{"compound": "fluorinated bixbyite In2O3(111), F areal density 10.1 × 10¹⁴ cm⁻²", "system": "etch step HF(g) → F (on 1 In) + H (on 1 O) (HF splitting its H-F bond, starting over In and O), 1.78 nm² cell", "method": "r2SCAN+rVV10", "remark": "not checked against measurements; the surface has many forms, and lower ones may exist", "initial-state adsorption energy E_ads (negative values indicate binding) [eV]": -1.14, "reaction energy with the separated reactants as the zero of energy [eV]": -0.65}
{"compound": "amorphous AlF3", "system": "ligand transfer F* + BCl3 → Cl* + BFCl2, which hands Cl to a top Al atom (originally bonded to 5 F), 1.39 nm² cell", "method": "RPBE//r2SCAN+rVV10", "remark": "not checked against measurements; one site of one small amorphous model", "initial-state adsorption energy E_ads (negative values indicate binding) [eV]": 0.10, "reaction energy ΔE = E(separated products) − E(separated reactants) [eV]": -0.21, "reaction energy before product desorption, relative to the separated reactants [eV]": -0.14, "energy to desorb the gaseous product [eV]": -0.07}